## TaMoN2 (space group P-3m1), neutral Ta-on-Mo antisite, 36-atom cell, from the pure elements
SevenNet-0 (machine-learned potential) results
E_f: -1.17 eV

## rhombohedral ordered Al0.5In1.5S3 (space group R3), neutral H in an interstitial position (H_{i}), 30 atoms per supercell, pure elements as reference
PET-OMat-S+D3(BJ) (machine-learned potential) results
E_f: 0.56 eV

## tetragonal Ge2W (space group I4/mmm), neutral W-site vacancy (VW), W-rich case, periodic cell with 48 atoms
DFT (r2SCAN) results
E_f: 1.24 eV

## hexagonal ordered W0.5Mo0.5SSe (space group P-6m2), neutral O in an interstitial position (O_{i}), 24 atoms per supercell, pure elements as reference
PBE+D3(BJ) results
E_f: 0.86 eV

## orthorhombic ordered TiSi0.75Ge0.25 (space group Fmmm), neutral Ti-site vacancy (VTi) (site 1 of 2), 32 atoms per supercell, pure elements as reference
MACE-MPA-0 (machine-learned potential) results
E_f: 1.40 eV

## hexagonal O2Ti (space group P6422), neutral O-site vacancy (VO), O-rich case, periodic cell with 27 atoms
SevenNet-0 (machine-learned potential) results
E_f: 6.21 eV

## SeTeW, neutral W-site vacancy (VW) in a sheet, 36 atoms per supercell, pure elements as reference
SevenNet-l3i5 (machine-learned potential) results
E_f: 1.47 eV

## monoclinic GeO3Pb (space group C2/m), neutral Ne in an interstitial position (Ne_{i}), 30 atoms per supercell, pure elements as reference
DFT (r2SCAN) results
remark: doubtful: it includes the strain energy of another functional's geometry
E_f: 1.44 eV

## PtCuNi (space group F-43m), neutral Pt vacancy, 24-atom cell, from the pure elements
MACE-MPA-0 (machine-learned potential) results
E_f: -0.15 eV

## Ga5Al2Sb7 (space group Imm2), neutral Al vacancy, 28-atom cell, from the pure elements
PET-OMat-S (machine-learned potential) results
E_f: 2.03 eV

## WMoS4 (space group P-6m2), neutral S vacancy (next to 3 W), 24-atom cell, from the pure elements
PBE+D3(BJ) results
E_f: 3.44 eV

## monoclinic ordered MgSn0.25Si0.75N2 (space group C2), neutral Mg-on-Si antisite defect (MgSi) (site 2 of 2), 32 atoms per supercell, pure elements as reference
SCAN results
remark: doubtful: it includes the strain energy of another functional's geometry
E_f: 4.91 eV